Calculated properties

DFT (PBEsol) predicts that the (001) twin boundary in m-HfO₂ (remark: not checked against measurements; may depend on the cell's size) has a σGB (grain boundary energy) of 0.518 J/m^2. DFT (r2SCAN) gives the asymmetric 48.6° grain boundary (2 -5 0)/(-14 -1 8) (Σ87) in fcc Rh (remark: not checked against measurements) a grain boundary formation energy of 1.69 J/m^2. DFT (r2SCAN) predicts that the Σ5 (001) twist grain boundary in fcc Ag (remark: this method missed its lab check) has a σGB (grain boundary energy) of 0.452 J/m^2 and a GB excess volume per unit area of 0.34 Å. RPBE gives the Σ39 (752)[-111] symmetric tilt grain boundary in bcc Ta (remark: the same calculation in r2SCAN missed its lab check) a σGB (grain boundary energy) of 1.262 J/m^2. DFT (PBEsol) gives the Σ85 (13 1 0)[001] symmetric tilt grain boundary in bcc W (remark: the same calculation in r2SCAN missed its lab check) a σGB (grain boundary energy) of 1.602 J/m^2. DFT (r2SCAN) predicts that the asymmetric 33.6° grain boundary (-2 -13 5)/(-3 -3 2) (Σ33) in fcc Ir (remark: not checked against measurements) has a grain boundary formation energy of 1.93 J/m^2. DFT (r2SCAN) gives the Σ7 (111) twist grain boundary in fcc Cu (remark: this method missed its lab check) a grain boundary formation energy of 0.41 J/m^2 and an excess volume per area, ΔV/A of 0.11 Å. hybrid DFT (HSE06) predicts that the Σ = 17 [001](410) symmetrical tilt boundary in diamond cubic carbon (remark: not checked against measurements) has a σGB (grain boundary energy) of 4.163 J/m^2.